r²SCAN gives the (11-20) surface of Ga3AsS3 (R3m) a valence band maximum below the vacuum level of 6.0 eV.
r²SCAN predicts that the (110) facet of calcium gallate (CaGa2O4) (Pna21) has a valence band maximum below the vacuum level of 6.1 eV.
r²SCAN gives a (101)-oriented GaGe2Si2As surface (P212121) a valence band maximum below the vacuum level of 5.0 eV.
r²SCAN gives a (11-20)-oriented ordered Ga0.25Al0.75As surface (P3m1) a valence band maximum below the vacuum level of 5.6 eV.